Relaxed structures from a DFT study of the reaction TiCl3* → TiCl2* + Cl* (further dissociation; following TiCl4 → TiCl3* + Cl*; the grafted Ti is bonded to three Pt of the surface) on bare Pt(111)

They can include metastable forms and reference structures, such as a clean host or a free molecule. Learned potentials proposed many of the starting structures, and made any amorphous part.

A slab (Cl4Pt64Ti), relaxed in r2SCAN+rVV10 with the first 32 atoms held:
69
Lattice="11.1024 0 0 -5.5512 9.615 0 0 0 22.5" pbc="T T F"
Pt 0 1.603 6
Pt 2.776 1.603 6
Pt 5.551 1.603 6
Pt 8.327 1.603 6
Pt -1.388 4.006 6
Pt 1.388 4.006 6
Pt 4.163 4.006 6
Pt 6.939 4.006 6
Pt -2.776 6.41 6
Pt 0 6.41 6
Pt 2.776 6.41 6
Pt 5.551 6.41 6
Pt -4.163 8.814 6
Pt -1.388 8.814 6
Pt 1.388 8.814 6
Pt 4.163 8.814 6
Pt 1.388 0.801 8.266
Pt 4.163 0.801 8.266
Pt 6.939 0.801 8.266
Pt 9.715 0.801 8.266
Pt 0 3.205 8.266
Pt 2.776 3.205 8.266
Pt 5.551 3.205 8.266
Pt 8.327 3.205 8.266
Pt -1.388 5.609 8.266
Pt 1.388 5.609 8.266
Pt 4.163 5.609 8.266
Pt 6.939 5.609 8.266
Pt -2.776 8.012 8.266
Pt 0 8.012 8.266
Pt 2.776 8.012 8.266
Pt 5.551 8.012 8.266
Pt 1.394 2.404 10.485
Pt 4.156 2.413 10.492
Pt 6.928 2.407 10.503
Pt 9.709 2.406 10.509
Pt -0.024 4.796 10.543
Pt 2.778 4.831 10.513
Pt 8.321 4.809 10.513
Pt -1.391 7.215 10.493
Pt 1.403 7.2 10.522
Pt 6.911 7.206 10.518
Pt -2.785 9.611 10.496
Pt -0.002 9.606 10.491
Pt 5.532 9.599 10.514
Pt 8.331 0.016 10.556
Pt 5.566 4.813 10.555
Pt 4.143 7.219 10.575
Pt 0.04 1.598 12.747
Pt 8.306 1.508 12.771
Pt 2.773 1.587 12.798
Pt 5.506 1.577 12.763
Pt 1.418 3.98 12.78
Pt 4.121 3.969 12.796
Pt -1.295 4.067 12.792
Pt 6.836 4.051 12.79
Pt -2.775 6.453 12.77
Pt -0.015 6.452 12.794
Pt -4.131 8.826 12.794
Pt -1.404 8.82 12.803
Pt 1.33 8.795 12.794
Pt 2.729 6.387 12.92
Pt 5.568 6.415 12.897
Pt 4.182 8.81 12.908
Cl 8.335 3.213 14.57
Ti 4.593 6.968 14.998
Cl 2.572 6.062 15.479
Cl 4.41 9.167 15.501
Cl 6.03 6.11 16.421

A slab (Cl4Pt64Ti), relaxed in r2SCAN+rVV10 with the first 32 atoms held:
69
Lattice="11.1024 0 0 -5.5512 9.615 0 0 0 22.5" pbc="T T F"
Pt 0 1.603 6
Pt 2.776 1.603 6
Pt 5.551 1.603 6
Pt 8.327 1.603 6
Pt -1.388 4.006 6
Pt 1.388 4.006 6
Pt 4.163 4.006 6
Pt 6.939 4.006 6
Pt -2.776 6.41 6
Pt 0 6.41 6
Pt 2.776 6.41 6
Pt 5.551 6.41 6
Pt -4.163 8.814 6
Pt -1.388 8.814 6
Pt 1.388 8.814 6
Pt 4.163 8.814 6
Pt 1.388 0.801 8.266
Pt 4.163 0.801 8.266
Pt 6.939 0.801 8.266
Pt 9.715 0.801 8.266
Pt 0 3.205 8.266
Pt 2.776 3.205 8.266
Pt 5.551 3.205 8.266
Pt 8.327 3.205 8.266
Pt -1.388 5.609 8.266
Pt 1.388 5.609 8.266
Pt 4.163 5.609 8.266
Pt 6.939 5.609 8.266
Pt -2.776 8.012 8.266
Pt 0 8.012 8.266
Pt 2.776 8.012 8.266
Pt 5.551 8.012 8.266
Pt 5.554 0.004 10.519
Pt -1.381 2.397 10.524
Pt 1.378 2.401 10.511
Pt 4.164 2.408 10.51
Pt 6.927 2.397 10.535
Pt -0.025 4.794 10.547
Pt 2.774 4.818 10.49
Pt 5.575 4.814 10.537
Pt 8.326 4.803 10.503
Pt -1.379 7.21 10.496
Pt 1.394 7.21 10.497
Pt 4.158 7.223 10.523
Pt 6.929 7.222 10.521
Pt -2.785 9.606 10.511
Pt 8.337 0.021 10.552
Pt 5.547 9.609 10.551
Pt 8.316 1.492 12.78
Pt 0.037 1.588 12.838
Pt 2.776 1.602 12.771
Pt 5.511 1.587 12.834
Pt 1.432 4.018 12.802
Pt 4.114 4.041 12.783
Pt -1.281 4.074 12.793
Pt 6.838 4.092 12.779
Pt -2.759 6.42 12.768
Pt 0.028 6.436 12.812
Pt 2.756 6.392 12.825
Pt 5.516 6.453 12.838
Pt -1.377 8.784 12.795
Pt 1.359 8.756 12.806
Pt -4.071 8.782 12.882
Pt 4.084 8.758 12.912
Cl 8.333 3.252 14.532
Ti 5.583 8.893 14.761
Cl 5.285 1.491 15.113
Cl 0.087 1.406 15.528
Cl 5.619 7.224 16.196

A slab (Cl4Pt64Ti), relaxed in r2SCAN+rVV10 with the first 32 atoms held:
69
Lattice="11.1024 0 0 -5.5512 9.615 0 0 0 22.5" pbc="T T F"
Pt 0 1.603 6
Pt 2.776 1.603 6
Pt 5.551 1.603 6
Pt 8.327 1.603 6
Pt -1.388 4.006 6
Pt 1.388 4.006 6
Pt 4.163 4.006 6
Pt 6.939 4.006 6
Pt -2.776 6.41 6
Pt 0 6.41 6
Pt 2.776 6.41 6
Pt 5.551 6.41 6
Pt -4.163 8.814 6
Pt -1.388 8.814 6
Pt 1.388 8.814 6
Pt 4.163 8.814 6
Pt 1.388 0.801 8.266
Pt 4.163 0.801 8.266
Pt 6.939 0.801 8.266
Pt 9.715 0.801 8.266
Pt 0 3.205 8.266
Pt 2.776 3.205 8.266
Pt 5.551 3.205 8.266
Pt 8.327 3.205 8.266
Pt -1.388 5.609 8.266
Pt 1.388 5.609 8.266
Pt 4.163 5.609 8.266
Pt 6.939 5.609 8.266
Pt -2.776 8.012 8.266
Pt 0 8.012 8.266
Pt 2.776 8.012 8.266
Pt 5.551 8.012 8.266
Pt 2.811 0.008 10.487
Pt 8.347 0.011 10.527
Pt -1.359 2.403 10.523
Pt 4.177 2.435 10.506
Pt 6.955 2.406 10.486
Pt -2.75 4.805 10.505
Pt 0.017 4.793 10.55
Pt 2.814 4.823 10.532
Pt -1.351 7.21 10.49
Pt 1.432 7.194 10.511
Pt 6.934 7.193 10.516
Pt -5.53 9.611 10.51
Pt 0.026 9.611 10.492
Pt 1.392 2.399 10.558
Pt 5.577 4.806 10.579
Pt 4.178 7.234 10.593
Pt 8.321 1.519 12.72
Pt 0.188 1.623 12.823
Pt 2.898 1.583 12.811
Pt 5.578 1.562 12.774
Pt 1.513 4.038 12.839
Pt 6.93 4.048 12.766
Pt -1.213 4.073 12.797
Pt -2.673 6.442 12.761
Pt 0.076 6.454 12.815
Pt -4.019 8.809 12.751
Pt -1.315 8.807 12.81
Pt 1.396 8.789 12.805
Pt 4.249 8.772 12.842
Pt 4.233 3.933 12.923
Pt 5.654 6.442 12.911
Pt 2.786 6.468 12.927
Cl 8.39 3.284 14.572
Cl 10.481 0.427 14.781
Ti 3.613 5.254 14.793
Cl 5.485 6.301 15.537
Cl 2.181 4.422 16.251

A slab (Cl4Pt64Ti), relaxed in r2SCAN+rVV10 with the first 32 atoms held:
69
Lattice="11.1024 0 0 -5.5512 9.615 0 0 0 22.5" pbc="T T F"
Pt 0 1.603 6
Pt 2.776 1.603 6
Pt 5.551 1.603 6
Pt 8.327 1.603 6
Pt -1.388 4.006 6
Pt 1.388 4.006 6
Pt 4.163 4.006 6
Pt 6.939 4.006 6
Pt -2.776 6.41 6
Pt 0 6.41 6
Pt 2.776 6.41 6
Pt 5.551 6.41 6
Pt -4.163 8.814 6
Pt -1.388 8.814 6
Pt 1.388 8.814 6
Pt 4.163 8.814 6
Pt 1.388 0.801 8.266
Pt 4.163 0.801 8.266
Pt 6.939 0.801 8.266
Pt 9.715 0.801 8.266
Pt 0 3.205 8.266
Pt 2.776 3.205 8.266
Pt 5.551 3.205 8.266
Pt 8.327 3.205 8.266
Pt -1.388 5.609 8.266
Pt 1.388 5.609 8.266
Pt 4.163 5.609 8.266
Pt 6.939 5.609 8.266
Pt -2.776 8.012 8.266
Pt 0 8.012 8.266
Pt 2.776 8.012 8.266
Pt 5.551 8.012 8.266
Pt 1.368 2.395 10.499
Pt 4.149 2.4 10.502
Pt 6.928 2.391 10.516
Pt 9.705 2.387 10.515
Pt -0.026 4.787 10.539
Pt 2.803 4.791 10.55
Pt 5.558 4.809 10.528
Pt 8.321 4.804 10.488
Pt -1.379 7.208 10.496
Pt 1.384 7.198 10.497
Pt 4.14 7.218 10.529
Pt 6.918 7.214 10.524
Pt -2.797 9.585 10.508
Pt 5.532 9.589 10.537
Pt 5.54 0.02 10.555
Pt 8.32 0.007 10.559
Pt 2.711 1.53 12.745
Pt 6.866 4.08 12.717
Pt -0.014 1.538 12.795
Pt 5.467 1.472 12.817
Pt 8.281 1.457 12.788
Pt -1.313 4.034 12.78
Pt 1.365 3.973 12.806
Pt 4.052 4.007 12.84
Pt -2.781 6.402 12.768
Pt -0.009 6.403 12.82
Pt 2.709 6.382 12.829
Pt 5.492 6.429 12.832
Pt -1.424 8.732 12.83
Pt 1.327 8.718 12.834
Pt 4.06 8.742 12.938
Pt -4.123 8.762 12.903
Cl 8.34 3.177 14.548
Cl 4.823 2.783 14.77
Ti 5.544 8.76 14.809
Cl 0.015 1.079 15.903
Cl 5.578 6.892 15.997

A slab (Cl4Pt64Ti), relaxed in r2SCAN+rVV10 with the first 32 atoms held:
69
Lattice="11.1024 0 0 -5.5512 9.615 0 0 0 22.5" pbc="T T F"
Pt 0 1.602 6
Pt 2.776 1.602 6
Pt 5.551 1.602 6
Pt 8.327 1.602 6
Pt -1.388 4.006 6
Pt 1.388 4.006 6
Pt 4.163 4.006 6
Pt 6.939 4.006 6
Pt -2.776 6.41 6
Pt 0 6.41 6
Pt 2.776 6.41 6
Pt 5.551 6.41 6
Pt -4.163 8.814 6
Pt -1.388 8.814 6
Pt 1.388 8.814 6
Pt 4.163 8.814 6
Pt 1.388 0.801 8.266
Pt 4.163 0.801 8.266
Pt 6.939 0.801 8.266
Pt 9.715 0.801 8.266
Pt 0 3.205 8.266
Pt 2.776 3.205 8.266
Pt 5.551 3.205 8.266
Pt 8.327 3.205 8.266
Pt -1.388 5.609 8.266
Pt 1.388 5.609 8.266
Pt 4.163 5.609 8.266
Pt 6.939 5.609 8.266
Pt -2.776 8.012 8.266
Pt 0 8.012 8.266
Pt 2.776 8.012 8.266
Pt 5.551 8.012 8.266
Pt -1.377 2.388 10.511
Pt 1.39 2.419 10.541
Pt 4.152 2.393 10.488
Pt 6.942 2.397 10.501
Pt -0.019 4.79 10.545
Pt 2.773 4.81 10.5
Pt 5.574 4.811 10.534
Pt 8.323 4.812 10.501
Pt -1.361 7.2 10.541
Pt 1.39 7.206 10.502
Pt 6.923 7.227 10.523
Pt -2.797 9.595 10.515
Pt -0.009 9.606 10.493
Pt 5.552 9.59 10.534
Pt 8.345 0.017 10.551
Pt 4.133 7.206 10.563
Pt 0.017 1.515 12.804
Pt 2.806 1.543 12.812
Pt 8.306 1.491 12.788
Pt 5.525 1.586 12.769
Pt 1.421 3.864 12.804
Pt -1.319 4.032 12.752
Pt 4.146 3.97 12.763
Pt 6.841 4.048 12.783
Pt -2.809 6.422 12.78
Pt 2.846 6.43 12.793
Pt -0.086 6.488 12.808
Pt -1.397 8.847 12.829
Pt 1.341 8.806 12.782
Pt 5.569 6.441 12.851
Pt -4.079 8.792 12.943
Pt 4.119 8.791 12.952
Cl 8.334 3.216 14.576
Cl 1.393 5.583 14.593
Ti 5.575 8.821 14.842
Cl 0.027 1.111 15.982
Cl 5.548 6.949 16.026
